With r2SCAN+rVV10, we obtain for the orthorhombic La₂TiO₅ (001)/trigonal CaCd₂As₂ (0001) interface a work per unit area to separate the interface into two free surfaces of 0.893 J m⁻², a minimum interfacial distance of 2.21 Å and an interface dipole (ID) of -1.23 eV.
With r2SCAN+rVV10, we obtain for Cu (111) bonded to CaZrO₃ (001) (orthorhombic perovskite type) (remark: this method failed a lab check: a work of adhesion's change between two substrates) a reversible work per unit area to separate the interface into two free surfaces of 1.06 J m⁻², an effective work of adhesion min(W_sep, 2γ_metal) of 1.06 J m⁻² and a contact angle (CA) of 115 °.